At the MACE-MPA-0 (machine-learned potential) level, Li substituting for Ni in Cs2Ni3S4 in P63/mmc (1 in 12) shows a substitutional energy of -0.61 eV.
According to r2SCAN+D3(BJ)-ATM, S at the Br position (site 2 of 2) in K2RbSbBr6 in R3, no. 146 (1 out of 18) (remark: doubtful: it includes the strain energy of another functional's geometry) has a substitutional energy of 2.25 eV.
According to r2SCAN+D3(BJ), Lu substituting for Mg in MgMoN2 in P63/mmc (1 in 8) has a substitutional energy of 0.31 eV.
At the PET-OMat-S+D3(BJ) (machine-learned potential) level, Sn at the In position in Al3InB2P6 in P1, no. 1 (1 out of 4) shows a substitutional energy of 0.13 eV.
At the MACE-MPA-0 (machine-learned potential) level, Zr substituting for Ti in TiMn2Pt in P4/mmm (1 in 8) shows a substitutional energy of 0.26 eV.
According to r2SCAN+rVV10, Se substituting for O (next to 2 Si) in K2NiF4-type Ca2SiO4 in I4/mmm (1 in 20) has a substitutional energy of 8.24 eV.
According to DFT-r2SCAN, Mn substituting for Ge in Fe3Ge in Pm-3m (1 in 8) (remark: doubtful: the run may have ended in a false, metastable or unconverged electronic or spin state) has a substitutional energy of 1.04 eV.
According to DFT-PBEsol, Si at the C position (site 1 of 2) in Hf4C3O in Cmmm, no. 65 (1 out of 12) has a substitutional energy of 4.07 eV.
According to DFT-PBEsol, Co at the Rh position (site 1 of 3) in CuRh4Sr2Sb3 in C222, no. 21 (1 out of 12) has a substitutional energy of 0.94 eV.
At the DFT-r2SCAN level, Se at the S position (next to 4 Bi) in Bi2CuCsS4 in P21/m, no. 11 (1 out of 16) (remark: doubtful: the cells may differ in a second way, such as a distortion that only some of them made, so their differences needn't come from the stated change) shows a substitutional energy of -0.01 eV.
According to DFT-PBEsol, Mg at the Ca position in ScCaS2 in R-3m, no. 166 (1 out of 7) has a substitutional energy of 1.79 eV.
According to DFT-PBEsol, Re substituting for Ti in TiS in P-6m2 (1 in 18) has a substitutional energy of 3.63 eV.
At the PET-OMAD-S (machine-learned potential) level, Na at the In position in rock-salt indium monoselenide (1 out of 16) shows a substitutional energy of -1.26 eV.
At the DFT-PBEsol level, Ta at the Zr position in SnTiZr2 in P4/mmm, no. 123 (1 out of 16) shows a substitutional energy of 0.53 eV.
According to PET-OMat-S (machine-learned potential), Ru substituting for Sn in Cu2ZnSnS4 in I-42m (1 in 4) has a substitutional energy of 1.44 eV.
According to DFT-PBEsol, Ta at the Nb position in PtRh2Nb in P4/mmm, no. 123 (1 out of 8) has a substitutional energy of -0.29 eV.
According to DFT-HSE06, Ni at the Pt position (12-fold site) in Sn2Pt5 in P4/mmm, no. 123 (1 out of 20) has a substitutional energy of 0.30 eV.
According to DFT-r2SCAN, Mg at the In position in InTi3 in Pm-3n, no. 223 (1 out of 8) has a substitutional energy of 1.69 eV.
At the DFT-HSE06 level, As at the Se position in a sheet of Bi2S2Se (1 out of 7) (remark: doubtful: it includes the strain energy of another functional's geometry) shows a substitutional energy of 2.03 eV.
According to SevenNet-0 (machine-learned potential), In substituting for Al in TiCu2Al in Fm-3m (1 in 8) has a substitutional energy of 0.58 eV.
According to SevenNet-l3i5 (machine-learned potential), Se substituting for Cl in ZnN4H8Cl2 in C2/m (1 in 6) has a substitutional energy of 2.24 eV.
According to DFT-PBEsol, O substituting for N (next to 1 Hf and 5 Ti) in HfTi5N4 in P-1 (1 in 12) has a substitutional energy of -1.13 eV.
At the DFT-HSE06 level, Zr at the Ti position in TiCaSb2 in R-3m, no. 166 (1 out of 7) shows a substitutional energy of -0.65 eV.
According to r2SCAN+rVV10, Ga substituting for B in NaBH4 in P42/nmc (1 in 8) (remark: doubtful: it includes the strain energy of another functional's geometry) has a substitutional energy of 1.84 eV.